DFT (PBEsol) run on Ca5MgS6 (C2/m, No. 12) (remark: doubtful) finished: electron effective mass = 0.41 m_e
HSE06 hybrid DFT run on Mo4SnGeC2 (P-6m2) finished: calculated band gap = 0.00 eV